DFT results

compound, symmetry, system, functional, result
Cs₂Si₂O₃Se₂, P4̄3m, temperature: 300, Boltzmann equation in r²SCAN, avg. lattice thermal conductivity (LTC) at 300 K with the r2SCAN meta-GGA 0.42 W m-1 K-1; 300 K lattice thermal conductivity (LTC) in the lowest-κ direction from r2SCAN Boltzmann transport calculations 0.42 W m-1 K-1; highest-to-lowest directional ratio of lattice thermal conductivity κl at 300 K obtained by solving the BTE with r2SCAN force constants 1.00; r2SCAN BTE mode-averaged phonon linewidth normalized by frequency at 300 K 4.70 %; fraction of the phonon thermal conductivity carried by interband tunneling at 300 K (r2SCAN BTE) 31.00 %
BS (boron monosulfide), C2/m, temperature: 300, r²SCAN+rVV10, relative weight of four-phonon processes in the scattering of heat-conducting phonons at 300 K (r2SCAN Boltzmann transport) 1.8 %; phonon MFP at 50% of cumulative κL at 300 K from the Boltzmann transport equation with r2SCAN 277.6 nm